DFT results

beta-Si3N4 (P63/m), Fe on Si's site, charge -1, spin 5/2, about Cs symmetry, nucleus: N with 2 Si at 1.69 Å and 1 Fe at 1.90 Å, 1.9 Å from the atom with the most spin / r2SCAN on HSE06 geometries (remark: in a test radical the isotropic part was over 25% off the all-electron value) / isotropic ¹⁴N hfcc 6.89 MHz / nitrogen-14 anisotropic hyperfine parameter (A∥ − a)/2 -0.93 MHz
wurtzite AlN (P63mc), Al on N's site, charge +1, spin 3/2, about C3v symmetry, nucleus: N with 4 Al at 1.86 to 1.91 Å, 3.19 Å from the atom with the most spin, mean of 6 alike / DD-PBE0 on HSE06 geometries / isotropic ¹⁴N hfcc 5.26 MHz / nitrogen-14 anisotropic hyperfine parameter (A∥ − a)/2 1.05 MHz / Voronoi atomic spin population ρ 0.061 electrons
disilicon dinitride oxide (Cmc2₁), nitrogen antisite on the oxygen site, charge +1, spin 1, about Cs symmetry, nucleus: N with 3 Si at 1.69 to 1.74 Å, 2.73 Å from the atom with the most spin, mean of 2 alike / DD-PBE0 on HSE06 geometries (remark: HSE06, which gave the structure, may spread the hole too far) / isotropic ¹⁴N hfcc 3.77 MHz / nitrogen-14 anisotropic hyperfine parameter (A∥ − a)/2 2.27 MHz / ¹⁴N nuclear quadrupole coupling constant -1.81 MHz / Voronoi atomic spin population ρ 0.075 electrons
alpha-gallium nitride, platinum-for-gallium substitution, charge 0, spin 3/2, about C3v symmetry, nucleus: N with 3 Ga at 1.93 to 1.94 Å and 1 Pt at 2.10 Å, 2.1 Å from the atom with the most spin, mean of 4 alike / PBEsol on HSE06 geometries / isotropic ¹⁴N hfcc 8.28 MHz / nitrogen-14 anisotropic hyperfine parameter (A∥ − a)/2 2.96 MHz / ¹⁴N nuclear quadrupole coupling constant 1.09 MHz / Voronoi atomic spin population ρ 0.293 electrons